First-principles data

Formula, Space group, Theory, Band strength A of the most intense infrared absorption [km/mol per formula unit], ΣI_IR/V (all modes) [km/mol per Å³], Fraction of the total IR intensity in the strongest line [%], Maximum zone-center phonon frequency without the nonanalytic correction [cm-1]
trigonal Ti2PoO6, No. 162, r2SCAN, 6808, 192.58, 33, 699
orthorhombic SeO2, No. 40, r2SCAN, 643, 48.82, 30, 931